DFT-PBEsol run on FeMnBr4, 2D slab, +1% in-plane uniaxial strain perpendicular to the shortest lattice vector finished: N(EF) = 0.876 states/eV per atom, spin polarization near the Fermi level = -100 %, largest atomic spin magnetic moment = 4.345 Bohr magnetons, E_strained − E_unstrained = 0.400 meV per atom, uniaxial stress as force per unit width (positive for tension) = 0.322 N/m
DFT-PBE run on tetragonal vanadium nitride (VN) (P4/nmm) finished: N(EF) = 0.779 states/eV per atom, mean magnitude of the group velocity on the Fermi surface = 4.476 10⁵ m/s
DFT-PBE run on tetragonal Al2IrTa (I-4m2), -1.2% [110] uniaxial strain finished: N(EF) = 0.554 states/eV per atom, mean magnitude of the group velocity on the Fermi surface = 3.531 10⁵ m/s
optB86b-vdW run on palladium (Pd) finished: N(EF) = 2.503 states/eV per atom, mean magnitude of the group velocity on the Fermi surface = 2.569 10⁵ m/s, GH = 46.59 GPa, modulus of elasticity (Hill average) = 129.2 GPa, elastic stiffness coefficient c11 = 223.8 GPa, elastic stiffness coefficient c12 = 172.2 GPa; vs experiment: shear modulus = 46.1 GPa (fcc), Young's modulus = 112 GPa (in tension), C11 = 234 GPa, C12 = 176 GPa (fcc, 298 K)
DFT-PBEsol run on hexagonal Ni3Ti3SiGe2 (P-62m) finished: N(EF) = 0.658 states/eV per atom
DFT-PBEsol run on HfZrSe4 (R-3m) finished: N(EF) = 0.331 states/eV per atom
DFT-PBEsol run on CaCu5-type Cu5Sr (remark: doubtful) finished: N(EF) = 0.501 states/eV per atom
DFT-PBE run on monoclinic PtPdGeSi (Pm), under 2.5 GPa finished: N(EF) = 0.259 states/eV per atom
DFT-PBEsol run on tetragonal ZrCs2F4Br2 (P4/mmm) finished: N(EF) = 0.390 states/eV per atom, elastic stiffness coefficient c11 = 71.65 GPa, elastic stiffness coefficient c12 = 18.73 GPa, elastic stiffness coefficient c13 = 5.02 GPa, elastic stiffness coefficient c33 = 17.25 GPa, elastic stiffness coefficient c44 = 6.36 GPa
DFT-PBEsol run on orthorhombic NiPtCoCu (Pmmm), -0.75% biaxial strain parallel to (100) finished: N(EF) = 1.314 states/eV per atom, mean magnitude of the group velocity on the Fermi surface = 2.633 10⁵ m/s, spin polarization near the Fermi level = -61.18 %, largest atomic spin magnetic moment = 1.718 Bohr magnetons
PW91 run on cubic Au5Ca (F-43m) (remark: doubtful: the k-mesh, or the interpolation on it, may be too coarse) finished: N(EF) = 0.306 states/eV per atom
PBE+D4 run on CaCu5 (F-43m) (remark: doubtful) finished: N(EF) = 0.575 states/eV per atom
DFT-PBEsol run on rhombohedral NbY (R-3m) finished: N(EF) = 1.227 states/eV per atom, mean magnitude of the group velocity on the Fermi surface = 4.713 10⁵ m/s, energy relative to the P-6m2 phase = 2.46 meV per atom
SCAN run on tetragonal LaB5C (P4mm) finished: N(EF) = 0.195 states/eV per atom
DFT-PBEsol run on TiTa (Cmmm), +1% biaxial strain in the (010) plane finished: N(EF) = 1.780 states/eV per atom, mean magnitude of the group velocity on the Fermi surface = 3.527 10⁵ m/s, E_strained − E_unstrained = 1.946 meV per atom, direction-averaged in-plane stress σip (positive for tension) = 1.897 GPa
DFT-PBEsol run on InAs (P63/mmc), at 4 GPa finished: N(EF) = 0.373 states/eV per atom, mean magnitude of the group velocity on the Fermi surface = 8.218 10⁵ m/s
DFT-PBEsol run on trigonal Ga2ZnNi (P-3m1), under 4 GPa finished: N(EF) = 0.475 states/eV per atom, mean magnitude of the group velocity on the Fermi surface = 8.297 10⁵ m/s
DFT-PBEsol run on orthorhombic NbTiGe2 (Amm2) finished: N(EF) = 0.457 states/eV per atom, mean magnitude of the group velocity on the Fermi surface = 5.615 10⁵ m/s, GH = 43.82 GPa, modulus of elasticity (Hill average) = 119.7 GPa, Poisson's ratio from the Hill-averaged bulk and shear moduli = 0.366, longitudinal wave speed cL in a polycrystal = 5.315 km/s
DFT-PBEsol run on Cu3Au-type InPt3, +0.8% biaxial strain parallel to (111) finished: N(EF) = 0.811 states/eV per atom, mean magnitude of the group velocity on the Fermi surface = 3.847 10⁵ m/s, E_strained − E_unstrained = 2.135 meV per atom, direction-averaged in-plane stress σip (positive for tension) = 2.714 GPa
DFT (LDA) run on orthorhombic Sn2PI (Pmc21), (100) plane strained biaxially by -2.25%, remaining dimensions unchanged finished: N(EF) = 0.252 states/eV per atom
DFT-PBE run on orthorhombic MoCr2CN2 (Amm2), under 6 GPa finished: N(EF) = 0.592 states/eV per atom
DFT-PBE run on trigonal Cd2YSi2 (P-3m1), in the YAl2Si2 lattice finished: N(EF) = 0.333 states/eV per atom
LAK run on hexagonal HgSiN2 (P-6m2) finished: N(EF) = 0.435 states/eV per atom, mean magnitude of the group velocity on the Fermi surface = 4.202 10⁵ m/s
rSCAN run on tetragonal nitinol (TiNi) (P4/nmm) finished: N(EF) = 1.076 states/eV per atom, mean magnitude of the group velocity on the Fermi surface = 2.137 10⁵ m/s